Simulation summary

r2SCAN predicts that an O atom (bonded to 3 Ga at 1.86 to 1.92 Å) in amorphous Ga-Zn oxide (Ga:Zn = 2:1) (defect-free, quenched sample 8) (remark: such values missed their lab check; a learned potential made the glass) has a C_Q(¹⁷O) of 6.27 MHz and a quadrupole asymmetry parameter η of 0.05.
LAK on r²SCAN geometries predicts that an O atom (bonded to 4 In; 3.71 Å from the defect) at interstitial H (charge -1; as a hydroxyl; nearest metals Zn at 2.4 Å, Zn at 2.5 Å, In at 2.7 Å, In at 2.8 Å and In at 3.0 Å) in amorphous InZnO_x (In/Zn = 2/1) (remark: such values missed their lab check; a learned potential made the glass; metals trap two of the electrons, and in HSE06 such forms are almost never as stable as charge +1; includes a lasting rearrangement of the glass) has a C_Q(¹⁷O) of 2.25 MHz.
HSE06 on r²SCAN geometries gives an O atom (bonded to 3 Ga and 1 Zn at 1.90 to 2.10 Å) in amorphous multicomponent oxide with In, Ga and Zn cations in a mole ratio of 1:4:1 (no defects, quench #8) (remark: such values missed their lab check; a learned potential made the glass; the sign means little, as η is near 1) a C_Q(¹⁷O) of -3.24 MHz.
r2SCAN predicts that an O atom (bonded to 2 Ga at 1.77 to 1.78 Å) in amorphous GaZnO_x (Ga/Zn = 1/1) (no defects, quench #8) (remark: such values missed their lab check; a learned potential made the glass) has a C_Q(¹⁷O) of -6.27 MHz and a quadrupole asymmetry parameter η of 0.41.